Simulation summary

[DFT-PBEsol] tetragonal ThOs₂Be₂ (#139): mean atomic volume = 15.5 Å3/atom
[r²SCANh] trechmannite (AgAsS₂): ΔE_f = -0.19 eV per atom